Within ωB97X-D3(BJ), gaseous SnBr2⁺ (doublet, cation of: tin dibromide) is found to have a Sn–Br distance (center to ligand) of 2.398 Å and an angle subtended at Sn by two Br atoms of 120 deg.
Within ωB97X-D3(BJ), gaseous SnBr⁻ (triplet, anion of: tin monobromide) is found to have a distance between Sn and Br of 2.659 Å.